* CuCdGaS3 (space group Cm), +1.5% biaxial strain in the (001) plane: r2SCAN longest distance from Ga to its first shell of neighbours 2.376 Å, strain normal to the (001) plane -1.666 %
* barium hexafluorotitanate (space group Cmme, #67): LDA (remark: doubtful: it includes the strain energy of another functional's geometry) energy of formation -3.84 eV per atom
* Au2YMg (space group Fm-3m, #225): SCAN+rVV10 energy of formation -0.98 eV per atom
* Cu2HgSiSe4 (space group I-42m): rev-vdW-DF2 energy of formation -0.23 eV per atom
* Li2Ba2BiAs (space group P-6m2): r2SCAN (remark: doubtful: two programs disagree under PBEsol) mean lattice thermal conductivity at 300 K 1.683 W/(m K), lattice thermal conductivity across the c axis at 300 K 1.885 W/(m K), mean lattice thermal conductivity at 300 K with a single isotope of each element 1.714 W/(m K)
* Ir3SrB2 (space group P6/mmm, #191): PBEsol (remark: without LO-TO splitting) top optical phonon 644 cm⁻¹
* Mg2V2IBr7 (space group Cm): PET-OMat-S+D3(BJ) (machine-learned potential) (remark: not the ground state) bulk modulus 20 GPa
* ZnMgS2 (space group P3m1, #156), +1% uniaxial deformation along [1-100]: PBEsol+U volume 20.7 Å³ per atom